Compound; Symmetry; System; Method; 50% thermal conductivity accumulation frequency at 100 nm grain size [cm⁻¹]; 90% thermal conductivity accumulation frequency at 100 nm grain size [cm⁻¹]
Cs3NbSe4; Pnma; at 300 K; r2SCAN+rVV10; 25; 71
MnCr₂SnO₆; R3; 300 K; r2SCAN+U; 100; 234
Fe₆O₇F₅; C2; 600 K; r2SCAN+U; 88; 262
defect chalcopyrite MnGa₂Se₄; -; 600 K; DFT-r2SCAN; 44; 87
ZnCr2Te4; Fd-3m; at 600 K; r2SCAN+rVV10; 48; 89
Ta2Pt3S8; Pbam; at 600 K; DFT-r2SCAN; 68; 144
YSiBO5; P31; at 600 K; DFT-r2SCAN; 92; 615
CuIn₂S₄; I4̄; 300 K; DFT-r2SCAN; 42; 75
PdSnS; Pca21; at 600 K; DFT-r2SCAN; 61; 107
Sc₃O₂F₅; Pnma; 600 K; DFT-r2SCAN; 103; 316
Ba6Zn6ZrS14; I4/mcm; at 600 K; r2SCAN+rVV10; 40; 280
CaMnSbO₆; P3̄1c; 300 K; r2SCAN+U; 82; 168
gamma-GeSe; P6₃mc; 600 K; r2SCAN+rVV10; 57; 107
Sr3ZnNiO6; R-3c; at 600 K; r2SCAN+U; 74; 290
SrZnAsO; P3̄m1; 600 K; DFT-r2SCAN; 65; 152
RbLuSe₂; R3̄m; 300 K; r2SCAN+rVV10; 57; 112
Ba₃MgTa₂O₉; P3̄m1; 600 K; DFT-r2SCAN; 83; 346
Ca₃UO₆; R3̄; 600 K; DFT-r2SCAN; 64; 284
NiU₂O₆; P321; 600 K; r2SCAN+U; 57; 135
NaMnSi2O6; C2/c; at 600 K; r2SCAN+U; 105; 466
Ni₂MnGeO₆; R3; 300 K; r2SCAN+U; 125; 258
BaYAgSe3; Cmcm; at 300 K; r2SCAN+rVV10; 46; 116
Ca3Zn2P4; C2/m; at 300 K; DFT-r2SCAN; 79; 186
LiErP₄O₁₂; C2/c; 600 K; DFT-r2SCAN; 62; 773
MgCd₂Se₃; Imm2; 300 K; r2SCAN+rVV10; 38; 95
Ba₃AlN₃; P6₃/m; 300 K; DFT-r2SCAN; 46; 221
MgInAlSe4; I-4; at 600 K; r2SCAN+rVV10; 40; 87
Cs₂SiSe₄; C2/m; 300 K; r2SCAN+rVV10; 26; 53
SrMgO₂; Pnma; 300 K; DFT-r2SCAN; 106; 366
BaTb₂ZnO₅; Pnma; 600 K; DFT-r2SCAN; 56; 234
InSbS₄; P2/m; 600 K; r2SCAN+rVV10; 62; 142
AlGeP; P3m1; 600 K; DFT-r2SCAN; 113; 218